Within r2SCAN+rVV10, the band of the antisymmetric C-H stretch of CH3 bonded to O (the lower in wavenumber of 2 such; one mode per cell) at the reacting site after the step O-H* + O-Hf(OMe)3* → (O)2Hf(OMe)2* + MeOH (earlier: Hf(OMe)4 monomer binds at O-H and loses OMe as MeOH) on amorphous SiO2 with 4.1 OH per nm² (1.5 nm² cell) (remark: not checked against measurements; one small patch, and a learned potential made the glass; the product may have lower forms) is found to have an infrared intensity (per cell, field normal to the surface) of 24 km/mol.